DFT results

| crystal | symmetry | functional | remark | bulk modulus K [GPa] |
|---|---|---|---|---|
| yttrium scandium carbide Y3ScC2 | R-3m, No. 166 | DFT (PBEsol) | - | 65 |
| gold bismuth sulfide Au3BiS4 | I-42m, No. 121 | HSE06 hybrid DFT | - | 70 |
| indium titanium aluminum antimonide InTiAl2Sb4 | I-4, No. 82 | PET-OMat-S (machine-learned potential) | - | 46 |
| Fe-Pb compound FePb2 | P42/mnm, No. 136 | DFT (PBEsol) | not the ground state | 34 |
| Mo-Ni compound MoNi | P21/m, No. 11 | DFT (PBEsol) | - | 264 |
| ZrK2TeO6 | Fm-3m, No. 225 | SevenNet-0 (machine-learned potential) | - | 145 |
| Ga2Li2S2TeSe | C2, No. 5 | DFT (PBEsol) | - | 39 |
| barium lithium germanide Ba2Li3Ge | R-3m, No. 166 | PET-MAD-S 1.6 (machine-learned potential) | doubtful: it relaxed to a cell whose proportions differ from the given one's by over 8% | 18 |
| AlIn3Sb2As2 | R3m, No. 160 | PET-OMat-S (machine-learned potential) | - | 44 |
| barium hafnium antimonide BaHfSb2 | R-3m, No. 166 | PET-OMat-S (machine-learned potential) | - | 49 |
| Ag-Sn compound Ag3Sn | Pm-3m, No. 221 | PET-OMAD-S (machine-learned potential) | - | 109 |
| lithium rhodium selenide LiRhSe2 | P-3m1, No. 164 | DFT (PBEsol) | - | 63 |
| Ta-W compound Ta2W7 | P-3m1, No. 164 | MACE-MPA-0 (machine-learned potential) | - | 353 |
| La-Pt-Pd compound LaPt4Pd | F-43m, No. 216 | PET-MAD-S 1.6 (machine-learned potential) | - | 166 |
| KLiAl2Si2 | P4mm | SevenNet-0 (machine-learned potential) | - | 21 |
| Tl2CuPS2 | I-4m2, No. 119 | PET-OMat-S (machine-learned potential) | - | 53 |